Simulation summary

We ran r²SCAN on a Ga atom (bonded to 5 O; 3.61 Å from the defect) at an O vacancy (charge +2; the missing O was bonded to 1 Ga and 2 Zn; nearest metals Zn at 2.2 Å, Zn at 2.4 Å, Ga at 2.5 Å, Ga at 2.7 Å and Ga at 2.7 Å) in amorphous InGaZnO4 (cooled at 270 K/ps) (remark: such values missed their lab check; a learned potential made the glass; includes a lasting rearrangement of the glass) and found that its C_Q (e²qQ/h) of ⁷¹Ga is 21.9 MHz and its EFG tensor asymmetry is 0.43.